the reaction CH3CH2I* → CH2CH2I* + H* on Ru(0001) precovered with 4.9 C2H5 per nm², 1.02 nm² cell | harmonic transition-state theory on rev-vdW-DF2 (remark: this method missed its lab check on clean surfaces' barriers; the layer has a lower arrangement that the search missed; the barrier may be too high, as the path starts above the reactants' lowest state; the search may have missed a lower arrangement of the layer; any barrier to entering the layer is left out) | base-10 logarithm of the reaction probability per incident gas molecule at 300 °C, if not blocked by the layer -5.9
surface reaction H2O_ads → OH_ads + H_ads on Mo(110) with 1.7 × 10¹⁴ cm⁻² of preadsorbed C6H6, simulation cell of 1.75 nm² in the surface plane | harmonic transition-state theory on RPBE//rev-vdW-DF2 (remark: any barrier to entering the layer is left out) | base-10 logarithm of the reaction probability per incident gas molecule at 300 °C, if not blocked by the layer -5.8
SiHCl3* → SiCl3* + H* over Si-terminated tetragonal WSi2(112) in the presence of 4.8 CH3 per nm², simulation cell of 1.24 nm² in the surface plane | harmonic transition-state theory on RPBE//rev-vdW-DF2 (remark: the layer rearranges into a higher form than its reference, and a lower one may exist; may be too fast, as any rise to the separated fragments isn't counted) | base-10 logarithm of the reaction probability per incident gas molecule at 300 °C, if not blocked by the layer -26.3
loss of one I atom from adsorbed CH3CH2I to the Rh(111) surface, leaving C2H5* and I*, at a chlorine precoverage of 6.0 atoms per nm², simulation cell of 1.01 nm² in the surface plane | harmonic transition-state theory on optB88-vdW//rev-vdW-DF2 (remark: the same calculation in rev-vdW-DF2 missed its lab check on clean surfaces' barriers; any barrier to entering the layer is left out) | base-10 logarithm of the reaction probability per incident gas molecule at 300 °C, if not blocked by the layer -2.5
reaction Cu(iPr-amd)* → Cu(CH3CH(CH2)NC(CH3)NCH(CH3)CH3)* + H* on Al-terminated θ-CuAl2(001) precovered with 5.5 C2H5 per nm², 1.83 nm² cell, iPr-amd: N,N'-diisopropylacetamidinate | harmonic transition-state theory on optB88-vdW//rev-vdW-DF2 (remark: the same calculation in rev-vdW-DF2 missed its lab check on clean surfaces' barriers; the surface itself rearranges; the layer rearranges into a higher form than its reference, and a lower one may exist; may be too fast, as any rise to the separated fragments isn't counted) | base-10 logarithm of the reaction probability per incident gas molecule at 300 °C, if not blocked by the layer -4.6
Ni(iPr-amd)2* → Ni(CH3CH(CH2)NC(CH3)NCH(CH3)CH3)(iPr-amd)* + H* on Al/Ni-terminated NiAl(110) with 3.0 C2H5 per nm² preadsorbed, 1.64 nm² cell, iPr-amd: N,N'-diisopropylacetamidinate | harmonic transition-state theory on r2SCAN+rVV10//rev-vdW-DF2 (remark: the same calculation in rev-vdW-DF2 missed its lab check on clean surfaces' barriers; the surface itself rearranges; any barrier to entering the layer is left out; may be too fast, as any rise to the separated fragments isn't counted) | base-10 logarithm of the reaction probability per incident gas molecule at 300 °C, if not blocked by the layer -10.8
SiH3Cl* → SiH3* + Cl* elementary reaction on Si-terminated MnP-type RhSi ((011) facet, axes b < a < c) with an F precoverage of 10.1 per nm², simulation cell of 1.58 nm² in the surface plane | harmonic transition-state theory on optB88-vdW//rev-vdW-DF2 (remark: the same calculation in rev-vdW-DF2 missed its lab check on clean surfaces' barriers; the layer has a lower arrangement that the search missed; the barrier may be too high, as the path starts above the reactants' lowest state; the surface itself rearranges; counts from the reactant's rearranged layer; the top may be too high, as its layer is in a higher form than the reactant's; may include a further rebuilding of the surface; a lower path, on which other bonds change too, may exist; DFT didn't follow the whole path) | base-10 logarithm of the reaction probability per incident gas molecule at 300 °C, if not blocked by the layer -27.7
elementary step CH3OH(ad) → CH3O(ad) + H(ad) on acac-modified Ir(111) (ligand density 1.9 nm⁻²), 1.61 nm² cell, acac: acetylacetonate | harmonic transition-state theory on rev-vdW-DF2 (remark: this method missed its lab check on clean surfaces' barriers; the barrier may be too high, as the path starts above the reactants' lowest state; any barrier to entering the layer is left out) | base-10 logarithm of the reaction probability per incident gas molecule at 300 °C, if not blocked by the layer -2.5